DFT results

## LiUN2 (001) (I41/amd), 8.3 Å film
PBEsol+D3(BJ) results
WF: 1.97 eV

## RhNbO4, (001) film, about 13 Å thick (on the ordered crystal's own axes), with Se for the outermost O
GGA-PBEsol results
IP: 5.43 eV

## InBiTe2 (R-3m)
PET-OMat-S (machine-learned potential) results
remark: without LO-TO splitting
highest phonon wavenumber at q = 0 (without LO–TO splitting): 100 cm-1

## Sb2Ga2O4SeS (I4mm)
GGA-PBEsol results
electron effective mass: 0.29 mₑ

## Cu8In (100) (I4/mmm), 7.8 Å film
DFT-LDA results
remark: doubtful
electronic density of states near the Fermi level (within about 0.2 eV): 0.278 states/eV per atom

## IrWO5 (Pm)
optB88-vdW results
electronic density of states near the Fermi level (within about 0.4 eV): 0.267 states/eV per atom

## CuAu-ordered CuInS2, Pt(In), 1 in 8
r²SCAN results
remark: doubtful: the moment doesn't fit the electron count, so bands are partly filled on this k-mesh
total spin magnetic moment of the cell: 1.889 μ_B
highest spin moment of any atom: 0.644 μ_B

## Nb2CN (P3m1), H(i)^{0}, 32-atom cell
r2SCAN+SOC results
electronic density of states near the Fermi level (within about 0.4 eV): 0.350 states/eV per atom

## UOS (100) (P4/nmm), 7.5 Å film
GGA-PBEsol results
remark: doubtful
WF: 3.90 eV

## In3Al4N7 (Imm2), C(N) (next to 3 Al and 1 In), 1 in 14
GGA-PBEsol results
remark: doubtful: the moment doesn't fit the electron count, so bands are partly filled on this k-mesh
total spin magnetic moment of the cell: 0.875 μ_B
highest spin moment of any atom: 0.292 μ_B

## Rh3Al (P4/mbm), Pb substituting for Al, 1 in 8
r²SCAN results
lattice parameter a: 5.216 Å
lattice constant c: 4.110 Å
avg. dopant–NN distance (8 neighbors): 2.672 Å
volume change per atom: 2.222 %

## 3R-CuAlO2
HSE results
calculated largest gap near EF: 3.513 eV
calculated HOMO-LUMO gap: 3.513 eV

## Ru2NiCu5 (11-20) (P3m1), 5.1 Å film
HISS results
remark: doubtful: it includes the strain energy of another functional's geometry
surface energy σ: 2.00 J/m2

## Mn4AuC2As (P-6m2)
GGA-PBEsol results
electronic density of states near the Fermi level (within about 0.4 eV): 0.550 states/eV per atom
spin polarization ratio near the Fermi energy: -25.78 %
highest spin moment of any atom: 2.151 μ_B

## In5Ga2P6As (Cm)
DFT-LDA results
remark: doubtful: it includes the strain energy of another functional's geometry
formation energy from the elements: -0.25 eV atom⁻¹

## Cd2In2O5 (R3m), Va(O)^{0} (site 4 of 5), 36-atom cell, from the pure elements
GGA-PBEsol results
defect formation energy: 2.47 eV

## CoPtCu (100) (I4mm), 5.3 Å film
PBEsol+DMFT results
calculated bandgap: 0.00 eV

## ZrV2Te6, Bi(Te) (next to 2 V and 1 Zr) in a sheet, 1 in 18
HSE results
remark: doubtful
total spin magnetic moment of the cell: 10.27 μ_B

## CoPt2Ni3 (P3m1)
GGA-PBEsol results
lowest zone-center optical phonon frequency (negative if imaginary): 50.99 cm-1

## Mg4IrRhGe2 (11-20) (P-6m2), 4.3 Å film
GGA-PBEsol results
electronic density of states near the Fermi level (within about 0.2 eV): 0.729 states/eV per atom

## AlSiP3 (Pnma), neutral Si vacancy, 40-atom cell
r²SCAN results
average outward displacement of the defect's nearest neighbors: 0.105 Å
maximum atomic displacement in the host lattice: 0.280 Å

## ScZrRuIr (110) (F-43m), 4.5 Å film
GGA-PBEsol results
electronic density of states near the Fermi level (within about 0.2 eV): 0.467 states/eV per atom

## ordered Cs0.25Rb0.75CO (Amm2)
MACE-MPA-0 (machine-learned potential) results
atomic volume: 20.5 Å^3/atom

## Au2AgSn (P4/mmm), Va(Au)^{0}, 32-atom cell
TM results
electronic density of states near the Fermi level (within about 0.4 eV): 0.321 states/eV per atom